Computed values

At the r2SCAN+rVV10 with HSE06 band edges level, a Te vacancy ($\mathrm{V_{Te}}$) in ordered CdTe$_{0.875}$Se$_{0.125}$ (F$\bar{4}$3m, cubic) (site at 0 0 0, multiplicity 4, Wyckoff letter a) (remark: further charges may be stable) shows a (0/2+) thermodynamic transition level above the valence band edge of 0.72 eV and a (0/2+) thermodynamic transition level below the conduction band edge of 0.67 eV.
At the DFT-r2SCAN level, a S vacancy ($\mathrm{V_{S}}$) in 2H-MoS$_2$ shows a (-/0) thermodynamic transition level above the valence band edge of 0.63 eV and a (2-/-) thermodynamic transition level above the valence band edge of 1.20 eV.
According to DFT-r2SCAN, the Zr–Be complex ($\mathrm{Zr_{Al}}$–$\mathrm{Be_{Al}}$) in wurtzite AlN has a (0/+) thermodynamic transition level above the valence band edge of -0.04 eV and a (-/0) thermodynamic transition level above the valence band edge of 4.50 eV.
At the r2SCAN with HSE06 band edges level, interstitial H in Ag2ZnSnS4 (I-4) shows a (-/+) thermodynamic transition level above the valence band edge of 1.49 eV and a (-/+) thermodynamic transition level below the conduction band edge of 0.14 eV.
At the DFT-r2SCAN level, the O–Cu complex ($\mathrm{O_{As}}$–$\mathrm{Cu_{Ga}}$) in ZB GaAs shows a (-/0) thermodynamic transition level above the valence band edge of 0.15 eV.
According to r2SCAN with HSE06 band edges, interstitial Li in Y(BH4)3 (Fm-3c) has a (0/+) thermodynamic transition level above the valence band edge of 5.27 eV and a (0/+) thermodynamic transition level below the conduction band edge of 0.62 eV.
According to r2SCAN+rVV10 with HSE06 band edges, a Si dopant on an Al site ($\mathrm{Si_{Al}}$) in defect chalcopyrite CdAl$_2$Te$_4$ (2b position, fractional coordinates 0, 0, 0.5) has a (0/+) thermodynamic transition level above the valence band edge of 1.76 eV, a (0/+) thermodynamic transition level below the conduction band edge of 0.81 eV, a (-/0) thermodynamic transition level above the valence band edge of 1.97 eV and a (-/0) thermodynamic transition level below the conduction band edge of 0.60 eV.
According to r2SCAN+rVV10 with HSE06 band edges, Mg vacancy in MgSnAsP (I212121) has a (+/2+) thermodynamic transition level above the valence band edge of 0.41 eV, a (+/2+) thermodynamic transition level below the conduction band edge of 1.30 eV, a (0/+) thermodynamic transition level above the valence band edge of 0.65 eV, a (0/+) thermodynamic transition level below the conduction band edge of 1.06 eV, a (2-/0) thermodynamic transition level above the valence band edge of 0.83 eV and a (2-/0) thermodynamic transition level below the conduction band edge of 0.89 eV.
According to DD-RSH-CAM, interstitial O in Zn(NH3)CO3 (Pna21) has a (2-/-) thermodynamic transition level above the valence band edge of 5.49 eV and a (2-/-) thermodynamic transition level below the conduction band edge of 3.43 eV.
According to DFT-HSE06, the Ge–Ge complex ($\mathrm{Ge_{La}}$–$\mathrm{Ge_{La}}$) in A-type La$_2$O$_3$ has a (0/2+) thermodynamic transition level above the valence band edge of 2.98 eV, a (0/2+) thermodynamic transition level below the conduction band edge of 2.33 eV, a (2-/0) thermodynamic transition level above the valence band edge of 3.56 eV and a (2-/0) thermodynamic transition level below the conduction band edge of 1.74 eV.
At the DFT-HSE06 level, a Cl dopant on a S site ($\mathrm{Cl_{S}}$) in GeAsS (Pnna, orthorhombic) (remark: further charges may be stable) shows a (-/+) thermodynamic transition level above the valence band edge of 1.74 eV and a (-/+) thermodynamic transition level below the conduction band edge of 0.85 eV.
According to DFT-HSE06, the P–P complex ($\mathrm{P_{Ge}}$–$\mathrm{P_{Ge}}$) in zinc-blende Si$_{0.5}$Ge$_{0.5}$ (ordered alloy structure) (remark: P_Ge–P_Ge can rearrange into a lower defect) has a (+/2+) thermodynamic transition level above the valence band edge of 0.84 eV and a (+/2+) thermodynamic transition level below the conduction band edge of 0.26 eV.
According to DD-RSH-CAM, interstitial Mg in BaMg2P2 (P-3m1) (remark: further charges may be stable) has a (+/2+) thermodynamic transition level above the valence band edge of 1.88 eV, a (+/2+) thermodynamic transition level below the conduction band edge of 0.11 eV, a (0/+) thermodynamic transition level above the valence band edge of 1.96 eV and a (0/+) thermodynamic transition level below the conduction band edge of 0.03 eV.
According to DFT-HSE06, an O vacancy ($\mathrm{V_{O}}$) in ordered Mg$_{0.125}$Zn$_{0.875}$O (P3m1, trigonal) (on the 1b lattice site, (x, y, z) = (1/3, 2/3, 0.88)) (remark: further charges may be stable) has a (0/2+) thermodynamic transition level above the valence band edge of 1.63 eV and a (0/2+) thermodynamic transition level below the conduction band edge of 1.18 eV.
At the DFT-HSE06 level, a C dopant on an O site ($\mathrm{C_{O}}$) in Ge(SeO$_3$)$_2$ (P2$_1$/c, monoclinic) (Wyck. 4e, frac. coords [0.28, 0.16, 0.98]) shows a (3+/4+) thermodynamic transition level above the valence band edge of 0.31 eV, a (3+/4+) thermodynamic transition level below the conduction band edge of 5.52 eV, a (2-/-) thermodynamic transition level above the valence band edge of 4.00 eV and a (2-/-) thermodynamic transition level below the conduction band edge of 1.83 eV.
According to r2SCAN+rVV10 with HSE06 band edges, an O self-interstitial ($\mathrm{O_{i}}$) in TmOI (P4/nmm, tetragonal) (remark: further charges may be stable; 4f levels left out) has a (2-/-) thermodynamic transition level above the valence band edge of 2.90 eV and a (2-/-) thermodynamic transition level below the conduction band edge of 1.37 eV.